W7Co4B7Te2 (Cm) by r2SCAN+rVV10 → V/N 12.3 Å³ per atom
HfNi2Sb (P6_3/mmc, No. 194) by r2SCAN → net magnetization 0.00 Bohr magnetons per atom
U4Rb3O13 (Cmcm, No. 63) by r2SCAN+U → net magnetization 0.05 Bohr magnetons per atom
MgPbGe2O6 (P-3, No. 147) by r2SCAN+rVV10 → shear modulus 45 GPa, E 109 GPa